Calculated properties

| crystal | case | functional | remark | E_ads before reaction (negative = bound) [eV] | energy of the product relative to the separated reactants [eV] |
|---|---|---|---|---|---|
| a-SiO₂ with 1.4 free OH/nm² | ligand transfer O* + COF2 → O-COF* + F*, which hands F to a top Si atom (originally bonded to 4 O), cell area 1.45 nm² | r2SCAN+rVV10 | not checked against measurements; one patch of a glass that a learned potential made; the site is in a strained three-membered ring; the surface is metastable, as it has a lower form | -0.39 | -2.31 |